First-principles data

crystal & system & method & formation enthalpy [eV] \\
\hline
TiHfSSe$_{3}$ & neutral Ti$_{\mathrm{Hf}}$ in a sheet, 36-atom supercell, elemental reference states & PET-OMAD-S (machine-learned potential) & 0.55 \\